First-principles data

Sc5Ge2 in No. 15, (111) face by RPBE => RPBE ΔE_ads(*N) -2.64 eV
Nb3Te in Pm-3n by RPBE (remark: −0.85 eV on another face) => RPBE ΔE_ads(*H) -0.63 eV
SnCu2BaSe4 in No. 40, (011) face by DFT (r2SCAN) (remark: may be polar) => surface energy per unit area 0.41 J/m²
MoRb2Se4 in No. 62 by G₀W₀@r2SCAN, before the exciton => calculated E_g (G0W0, no excitonic correction) 2.18 eV